Simulation summary

CCO adsorbed on Ir(100) by rev-vdW-DF2 (remark: this method missed its lab check) → formation energy E_f with respect to gaseous CH₄, H₂O and H₂ 2.36 eV
CH₂OH adsorbed on the Mo(110) surface with 2.3 preadsorbed acetylacetonate ligands per nm², 1.75 nm² cell, acac: acetylacetonate by RPBE//rev-vdW-DF2 (remark: the same calculation in rev-vdW-DF2 missed its lab check on clean surfaces; the layer has a lower arrangement that the search missed) → formation energy E_f with respect to gaseous CH₄, H₂O and H₂ 1.99 eV
CH3O adsorbed on Rh(100) by optB88-vdW//rev-vdW-DF2 (remark: the same calculation in rev-vdW-DF2 missed its lab check) → formation energy E_f with respect to gaseous CH₄, H₂O and H₂ 0.57 eV